LaOs₂In₂B [P4/mmm] was studied in DFT (PBEsol), where its energy of formation equals -0.2 eV/atom. Within SCAN, Rh3Te2 [R32] is found to have an energy of formation of -0.3 eV/atom. Within WC, AgHgSbSe₂ [P2₁/m] (remark: doubtful: it includes the strain energy of another functional's geometry) is found to have an energy of formation of 0.0 eV/atom. Within vdW-DF, LiScHf₂O₆ [R3] is found to have an energy of formation of -3.5 eV/atom. Co₂Pd₂Ni [I4mm] was studied in PET-OMat-S (machine-learned potential), where its energy of formation equals 0.0 eV/atom. Within DFT (PBEsol), Pb₃BeS₄ [P4/mmm] is found to have an energy of formation of -0.4 eV/atom. Within WC, PdPt2Sb2 [R-3m] (remark: doubtful: it includes the strain energy of another functional's geometry) is found to have an energy of formation of -0.3 eV/atom. EuCuAs [I4₁md] was studied in r2SCAN meta-GGA, where its energy of formation equals -1.0 eV/atom. Within PET-OMAD-S (machine-learned potential), Al₂Ga₂BP₅ [R3m] (R3m order with 29% unlike pairs) is found to have an energy of formation of -0.3 eV/atom. Within r2SCAN meta-GGA, a 2D sheet of BiOCl is found to have an energy of formation of -1.4 eV/atom. Within HSE06 hybrid DFT, MoWPt4 [C2/m] (remark: doubtful: it includes the strain energy of another functional's geometry) is found to have an energy of formation of -0.4 eV/atom. Within vdW-DF3-opt1, Sr₂Pd₄As₃ [I4̄m2] is found to have an energy of formation of -0.8 eV/atom. NaAu₂PO₄ [I4̄2m] was studied in SevenNet-0 (machine-learned potential), where its energy of formation equals -1.2 eV/atom. Within DFT (PBEsol), Ag2CdSnSSe3 [Amm2] is found to have an energy of formation of -0.3 eV/atom. Within rev-vdW-DF2, LaPt₂Al₂ [P4/nmm] (remark: doubtful: it includes the strain energy of another functional's geometry) is found to have an energy of formation of -1.1 eV/atom. Within HSE06 hybrid DFT, RbRhS₂ [R3m] is found to have an energy of formation of -0.9 eV/atom. BaSrRu2Rh4In8 [P2/m] was studied in DFT (PBEsol), where its energy of formation equals -0.3 eV/atom. TaPt₆Sn [P4/mmm] was studied in HSE06 hybrid DFT, where its energy of formation equals -0.7 eV/atom. Within PET-MAD-S 1.6 (machine-learned potential), Ta₅Ga₆ [Cmmm] is found to have an energy of formation of -0.2 eV/atom. Y₄NO₃ [Pm3̄m] was studied in GAM, where its energy of formation equals -2.0 eV/atom. Within LAK, In₅PAs₄ [Imm2] (remark: doubtful: it includes the strain energy of another functional's geometry) is found to have an energy of formation of -0.4 eV/atom. TiFe₂Ga [P4/mmm] was studied in MACE-MPA-0 (machine-learned potential), where its energy of formation equals -0.3 eV/atom. Within r2SCAN meta-GGA, Cu₂Cr₃SbS₈ [R3̄m] is found to have an energy of formation of -0.8 eV/atom. La₅CoSn [P4/mmm] was studied in MACE-MPA-0 (machine-learned potential), where its energy of formation equals -0.3 eV/atom. Ni₄Sn [R3̄m] was studied in DFT (PBEsol), where its energy of formation equals 0.3 eV/atom. Within r2SCAN meta-GGA, Na₂TiF₆ [P3̄1m] is found to have an energy of formation of -3.4 eV/atom. Al₃GaS₄F₄ [P3m1] was studied in DFT-LDA, where its energy of formation equals -2.0 eV/atom. C₅H₅N₃O [P1̄] was studied in DFT-LDA (remark: doubtful: it includes the strain energy of another functional's geometry), where its energy of formation equals -0.3 eV/atom. Within HSE06 hybrid DFT, MgCd2Y3Au2Ag [Amm2] (Amm2 order with 33% unlike pairs) (remark: doubtful: it includes the strain energy of another functional's geometry) is found to have an energy of formation of -0.6 eV/atom. WSSe [P3m1] (P3m1 order with 33% unlike pairs) was studied in r2SCAN+D3(BJ), where its energy of formation equals -0.8 eV/atom. Within DFT-LDA, Ni2GeSi [P21] (remark: doubtful: it includes the strain energy of another functional's geometry) is found to have an energy of formation of -0.3 eV/atom. Mn₂Co₄AlGe [P4/mmm] was studied in r2SCAN meta-GGA, where its energy of formation equals -0.4 eV/atom.